compound  symmetry  functional  electronic density of states near the Fermi level (within about 0.4 eV) [states/eV per atom]
Al$_8$Cr$_4$Yb  No. 139  r²SCAN  0.710